First-principles data

Compound & Symmetry & Functional & Result \\
\hline
LiAl₄Sb₄Br & #31 & r2SCAN+rVV10 & mass per unit volume 3.97 g/cm³; ΔE vs. competing phases 67 meV/atom; crystal binding energy relative to isolated atoms 3.40 eV per atom \\
Pd6CuTe & C2/m & r2SCAN & mass per unit volume 11.20 g/cm³; ΔE vs. competing phases 31 meV/atom; crystal binding energy relative to isolated atoms 4.00 eV per atom; D(EF) 0.42 per eV per atom \\
BiSc₂SbO₆ & #146 & r2SCAN & mass per unit volume 5.87 g/cm³; ΔE vs. competing phases 76 meV/atom; crystal binding energy relative to isolated atoms 5.53 eV per atom \\
Si₉O₄N₆ & #8 & r2SCAN & mass per unit volume 2.67 g/cm³; ΔE vs. competing phases 61 meV/atom; crystal binding energy relative to isolated atoms 5.94 eV per atom \\
Sr₂Mo₆O(OH)₂S₅ & #11 & PBEsol & mass per unit volume 4.92 g/cm³; ΔE vs. competing phases 93 meV/atom; D(EF) 0.04 per eV per atom \\
Cu9O8(O2) & P-1 & r2SCAN+U+rVV10 & mass per unit volume 6.31 g/cm³; ΔE vs. competing phases 71 meV/atom \\
Ca₃MgSnTe₅ & #156 & r2SCAN & mass per unit volume 4.77 g/cm³; ΔE vs. competing phases 36 meV/atom; crystal binding energy relative to isolated atoms 3.64 eV per atom \\
Sr₃MgGe₅O₁₄ & #150 & r2SCAN & mass per unit volume 4.78 g/cm³; ΔE vs. competing phases -2 meV/atom; crystal binding energy relative to isolated atoms 5.29 eV per atom \\